DFT results

Compound, Symmetry, Case, Method, Result
ScGaO3, "P63/mmc, hexagonal", -, PBEsol, me* 0.37 m_e
Sr2HfTiO6, "I4/m, tetragonal", (110) in-plane biaxial strain of +1.6%, PBEsol, average in-plane stress (tensile positive) 5.845 GPa